When O at the Σ11 (113)[1-10] symmetric tilt grain boundary in fcc Ir (one solute atom per 0.86 nm²) is calculated with r2SCAN (remark: not checked against measurements), the FS segregation energy with the solute in its most stable site on either fracture surface, substitutional site in bulk Ir as zero (negative = bound) is -4.36 eV.